Within rev-vdW-DF2, Tl at the Al position (TlAl) (4-fold site) in orthorhombic La₂Pd₄ZnAl₃ (C222) (1 in 9) (remark: doubtful: it includes the strain energy of another functional's geometry) is found to have a substitution energy of 0.94 eV. Within r2SCAN+SOC, Ag substituting for Zn (next to 4 Pt and 4 Zn) in ZrPtZn2 (F-43m) (1 in 16) (remark: doubtful: it includes the strain energy of another functional's geometry) is found to have a substitution energy of 0.75 eV. Within MACE-MPA-0 (machine-learned potential), Sb at the Si position (SbSi) in tetragonal Co₂HfSi₂ (I4/mmm) (1 in 10) is found to have a substitution energy of 1.97 eV. Mn substituting for Cu (8-fold site) in Sr5Cu3 (Fmmm) (1 in 12) was studied in GGA-PBEsol, where its substitution energy equals 1.44 eV. Within HSE, Sb substituting for Sn in Rh7Sn (Fm-3m) (1 in 4) is found to have a substitution energy of -0.03 eV. W at the vanadium position (W(V)) in tetragonal VCuAl (P4/nmm) (1 in 8) was studied in MACE-MPA-0 (machine-learned potential), where its substitution energy equals 0.50 eV. Ag at the Au position (AgAu) in cubic TiAu₂Al (Fm3̄m) (1 in 16) was studied in GGA-PBEsol, where its substitution energy equals 0.52 eV. Al at the Pt position (AlPt) in orthorhombic MoPtNi₂ (Pnma) (1 in 8) was studied in GGA-PBEsol, where its substitution energy equals 0.16 eV. Ru substituting for Ir in ZrIrP (P31m) (1 in 9) was studied in HSE, where its substitution energy equals -0.39 eV. Ca at the La position (CaLa) in rhombohedral La₃Pt₄ (R3̄) (1 in 12) was studied in HSE (remark: doubtful: it includes the strain energy of another functional's geometry), where its substitution energy equals 0.75 eV. S at the P position (SP) in tetragonal Ga₄PAsSb₂ (I4̄) (1 in 4) was studied in GGA-PBEsol, where its substitution energy equals 0.27 eV. Au substituting for Sn (site 2 of 4) in Pb2Sn4Se5Te (P3m1) (1 in 12) was studied in DFT-LDA (remark: doubtful: it includes the strain energy of another functional's geometry), where its substitution energy equals 1.90 eV. Within SevenNet-l3i5 (machine-learned potential), Mn at the Co position (Mn(Co)) in tetragonal VCo₂Pt (P4/mmm) (1 in 16) is found to have a substitution energy of 0.05 eV. Within GGA-PBEsol, O at the N position (ON) (site 2 of 8) in trigonal In₅Ga₂AlN₈ (P3m1) (1 in 24) is found to have a substitution energy of -2.23 eV. Ag at the Au position (AgAu) (8-fold site) in monoclinic Sr₃Au₃Al₂ (P2₁/m) (1 in 12) was studied in PET-MAD-S 1.6 (machine-learned potential), where its substitution energy equals 1.03 eV. Within SOGGA, Y at the Sc position (YSc) (site 3 of 3) in monoclinic Sc₅ZrRu₆ (C2/m) (1 in 10) (remark: doubtful: it includes the strain energy of another functional's geometry) is found to have a substitution energy of 0.69 eV. Cu at the Zn position (CuZn) in orthorhombic Hg₃ZnS₂Se₂ (Cmm2) (1 in 4) was studied in r²SCAN, where its substitution energy equals 1.58 eV. Mn at the Ti position (MnTi) in hexagonal Ti₃IrPdIn₃ (P6̄) (1 in 9) was studied in vdW-DF2 (remark: doubtful: it includes the strain energy of another functional's geometry), where its substitution energy equals 0.93 eV. Within HSE, Pb at the Mg position (PbMg) in tetragonal SrMg₂InGe (I4mm) (1 in 10) is found to have a substitution energy of 0.95 eV. Sr at the Ca position (SrCa) in tetragonal CaSi₂ (1 in 18) was studied in GGA-PBEsol, where its substitution energy equals 0.03 eV. Within DFT-LDA, Ag substituting for Au in PtAuGa2 (P-3m1) (1 in 9) (remark: doubtful: it includes the strain energy of another functional's geometry) is found to have a substitution energy of 0.52 eV. Rh substituting for Pt in A15 Nb3Pt (Pm-3n) (1 in 8) was studied in MS-PBEl (remark: doubtful: it includes the strain energy of another functional's geometry), where its substitution energy equals 0.58 eV. Within r²SCAN, Na at the Mg position (NaMg) in orthorhombic MgAuCuO₄ (Imma) (1 in 4) is found to have a substitution energy of 3.42 eV. Within HSE, Be at the Al position (BeAl) in B8 AlAs (1 in 18) (remark: doubtful: it includes the strain energy of another functional's geometry) is found to have a substitution energy of 1.36 eV.